Computed values

Compound, Space group, Method, Result
AgBa2Si3, Fmmm, r2SCAN meta-GGA, Ba 5p orbital occupancy per atom 6.0; Ba 5p-band center vs. E_F (occupied states) -13.83 eV; Ag 4d orbital occupancy per atom 9.8; Ag 4d-band center vs. E_F (occupied states) -5.39 eV; Si 3p orbital occupancy per atom 3.5; Si 3p-band center vs. E_F (occupied states) -2.75 eV
Co10HfSc, Pmmm, r2SCAN meta-GGA, Sc 3d orbital occupancy per atom 1.9; Sc 3d-band center vs. E_F (occupied states) -2.38 eV; Hf 5d orbital occupancy per atom 3.1; Hf 5d-band center vs. E_F (occupied states) -2.93 eV; Co 3d orbital occupancy per atom 7.8; Co 3d-band center vs. E_F (occupied states) -2.90 eV
InNi4La2Ge3, P-4m2, r2SCAN meta-GGA, La 5d orbital occupancy per atom 2.2; La 5d-band center vs. E_F (occupied states) -2.65 eV; La 4f orbital occupancy per atom 0.2; La 4f-band center vs. E_F (occupied states) -1.77 eV; Ni 3d orbital occupancy per atom 8.9; Ni 3d-band center vs. E_F (occupied states) -1.84 eV
C6H14ClNO3Zn, P-1, r2SCAN+rVV10, C 2p orbital occupancy per atom 2.8; centre of gravity of the occupied C 2p states with respect to the top of the valence band -5.16 eV; O 2p orbital occupancy per atom 4.8; centre of gravity of the occupied O 2p states with respect to the top of the valence band -3.82 eV; Cl 3p orbital occupancy per atom 5.7; centre of gravity of the occupied Cl 3p states with respect to the top of the valence band -1.33 eV
TcI4 (technetium tetraiodide), P2/c, r2SCAN+rVV10, Tc 4d orbital occupancy per atom 5.7; centre of gravity of the occupied Tc 4d states with respect to the top of the valence band -2.76 eV; I 5p orbital occupancy per atom 5.1; centre of gravity of the occupied I 5p states with respect to the top of the valence band -2.10 eV
La2CoGa10, I4/mmm, r2SCAN meta-GGA, Ga 4s orbital occupancy per atom 1.0; Ga 4s-band center vs. E_F (occupied states) -6.77 eV; Ga 4p orbital occupancy per atom 2.1; Ga 4p-band center vs. E_F (occupied states) -3.61 eV
VBe2TlF8, R-3, r2SCAN+U, F 2p orbital occupancy per atom 5.6; centre of gravity of the occupied F 2p states with respect to the top of the valence band -4.43 eV
ScRh4Sn3, I4/mmm, r2SCAN meta-GGA, Sn 5p orbital occupancy per atom 2.6; Sn 5p-band center vs. E_F (occupied states) -4.56 eV
La2IrPt3Si4, P-4m2, r2SCAN meta-GGA, Pt 5d orbital occupancy per atom 8.9; Pt 5d-band center vs. E_F (occupied states) -4.52 eV; Si 3p orbital occupancy per atom 2.8; Si 3p-band center vs. E_F (occupied states) -4.11 eV
Zr2TaAl, Pmmm, r2SCAN meta-GGA, Zr 4d orbital occupancy per atom 3.1; Zr 4d-band center vs. E_F (occupied states) -1.65 eV; Ta 5d orbital occupancy per atom 3.9; Ta 5d-band center vs. E_F (occupied states) -1.39 eV; Al 3p orbital occupancy per atom 2.3; Al 3p-band center vs. E_F (occupied states) -2.31 eV
Ga3Co2Sc, Cmcm, r2SCAN meta-GGA, Ga 4p orbital occupancy per atom 2.3; Ga 4p-band center vs. E_F (occupied states) -3.78 eV
BiBa2Br, R-3m, r2SCAN+rVV10, Br 4p orbital occupancy per atom 5.8; centre of gravity of the occupied Br 4p states with respect to the top of the valence band -4.48 eV
Mg2RuRhAs2, Ibam, r2SCAN meta-GGA, Ru 4d orbital occupancy per atom 7.5; Ru 4d-band center vs. E_F (occupied states) -2.85 eV; Rh 4d orbital occupancy per atom 8.4; Rh 4d-band center vs. E_F (occupied states) -3.14 eV; As 4s orbital occupancy per atom 1.7; As 4s-band center vs. E_F (occupied states) -12.27 eV
Tl2KI3, Immm, r2SCAN+rVV10, K 3p orbital occupancy per atom 6.0; centre of gravity of the occupied K 3p states with respect to the top of the valence band -13.16 eV; Tl 6s orbital occupancy per atom 2.0; centre of gravity of the occupied Tl 6s states with respect to the top of the valence band -4.04 eV; Tl 6p orbital occupancy per atom 0.9; I 5p orbital occupancy per atom 5.4
C18H24N10O12Zn, P-1, r2SCAN+rVV10, N 2p orbital occupancy per atom 3.3; centre of gravity of the occupied N 2p states with respect to the top of the valence band -5.16 eV; H 1s orbital occupancy per atom 0.5; centre of gravity of the occupied H 1s states with respect to the top of the valence band -6.31 eV
V2Bi4O11, P21, r2SCAN meta-GGA, Bi 6s orbital occupancy per atom 1.7; centre of gravity of the occupied Bi 6s states with respect to the top of the valence band -7.87 eV; Bi 6p orbital occupancy per atom 1.3; centre of gravity of the occupied Bi 6p states with respect to the top of the valence band -3.28 eV; V 3d orbital occupancy per atom 3.0; centre of gravity of the occupied V 3d states with respect to the top of the valence band -3.52 eV